First-principles data

amorphous ZrF4, reaction Zr* + 4 F* + 2 Zn(C2H5)2(g) → Zr vacancy + ZrF2(C2H5)2(g) + 2 ZnF(C2H5)(g) at a top Zr atom (originally bonded to 6 F), 1.39 nm² cell by ωB97M-V//r2SCAN+rVV10 (remark: r2SCAN+rVV10 missed its lab check on which materials etch; one site of one small amorphous model) => overall reaction energy, normalised to the number of atoms removed 5.38 eV
six-coordinate site of α-AlF3(01-12), reaction Al* + 3 F* + TMEDA(g) → Al vacancy + AlF3(TMEDA)(g) (TMEDA = tetramethylethylenediamine) at a top Al atom (originally bonded to 6 F), cell area 1.92 nm² by r2SCAN+rVV10 (remark: not checked against measurements) => overall reaction energy, normalised to the number of atoms removed 3.45 eV
GaF3(01-12) surface at its five-coordinated site, reaction Ga* + 3 F* + N2H4(g) → Ga vacancy + GaF3(N2H4)(g) at a top Ga atom (originally bonded to 5 F), cell area 2.01 nm² by ωB97M-V//r2SCAN+rVV10 (remark: not checked against measurements) => overall reaction energy, normalised to the number of atoms removed 2.84 eV
fluorinated rutile SnO2(110), with 9.3 F per nm², reaction Sn* + 4 F* + HNMe2(g) → Sn vacancy + SnF3(NMe2)(g) + HF(g) at a top Sn atom (originally bonded to 5 O and 1 F), 1.29 nm² cell by r2SCAN+rVV10 (remark: this method missed its lab check on which materials etch; sensitive to the slab's thickness) => overall reaction energy, normalised to the number of atoms removed 6.28 eV
CuCl(s) (F-43m), etch reaction CuCl(s) + CF3COOH(g) → Cu(CF3COO)(g) + HCl(g) by rev-vdW-DF2//r2SCAN+rVV10 (remark: only r2SCAN+rVV10 has a lab check's verdict) => overall reaction energy, normalised to the number of atoms removed 2.84 eV
(111) SrF2 surface, reaction Sr* + 2 F* + HI(g) → Sr vacancy + SrFI(g) + HF(g) at a top Sr atom (originally bonded to 7 F), cell area 1.29 nm² by rev-vdW-DF2//r2SCAN+rVV10 (remark: r2SCAN+rVV10 missed its lab check on which materials etch) => overall reaction energy, normalised to the number of atoms removed 5.90 eV
LaCl3(s) (P63/m), etch reaction LaCl3(s) + 2 H(Me2amd)(g) → LaCl(Me2amd)2(g) + 2 HCl(g) (Me2amd = N,N'-dimethylacetamidinate) by ωB97M-V//r2SCAN+rVV10 (remark: only r2SCAN+rVV10 has a lab check's verdict) => overall reaction energy, normalised to the number of atoms removed 4.47 eV
bulk ScF3 (Pm-3m), etch reaction ScF3(s) + 2 Htfac(g) → ScF(tfac)2(g) + 2 HF(g) (tfac = trifluoroacetylacetonate) by r2SCAN+rVV10 => overall reaction energy, normalised to the number of atoms removed 2.56 eV
SnF4(s) (I4/mmm), etch reaction SnF4(s) + 4 H2(g) → SnH4(g) + 4 HF(g) by RPBE//r2SCAN+rVV10 (remark: only r2SCAN+rVV10 has a lab check's verdict) => overall reaction energy, normalised to the number of atoms removed 1.49 eV
(100) HfF4 surface, reaction Hf* + 4 F* + 4 CH3COOH(g) → Hf vacancy + Hf(CH3COO)4(g) + 4 HF(g) at a top Hf atom (originally bonded to 6 F), cell area 1.52 nm² by HSE06-D3(BJ)//r2SCAN+rVV10 (remark: r2SCAN+rVV10 missed its lab check on which materials etch) => overall reaction energy, normalised to the number of atoms removed 3.58 eV
NiF2(110), reaction Ni* + 2 F* + 2 Zn(C2H5)2(g) → Ni vacancy + Ni(C2H5)2(g) + 2 ZnF(C2H5)(g) at a top Ni atom (originally bonded to 5 F), 1.20 nm² cell by ωB97M-V//r2SCAN+rVV10 (remark: r2SCAN+rVV10 missed its lab check on which materials etch) => overall reaction energy, normalised to the number of atoms removed 5.40 eV
m-HfO2(-111) fluorinated to 18.3 F per nm², reaction Hf* + 4 F* + 2 SiBr4(g) → Hf vacancy + HfF2Br2(g) + 2 SiFBr3(g) at a top Hf atom (originally bonded to 6 F; already out on the surface, 6.3 Å from its lattice site), rebuilt surface structure, A_cell = 1.31 nm² by RPBE//r2SCAN+rVV10 (remark: r2SCAN+rVV10 missed its lab check on which materials etch; the surface has many rebuilt forms, and lower ones may exist; the surface is metastable, as it has a lower form) => overall reaction energy, normalised to the number of atoms removed 0.43 eV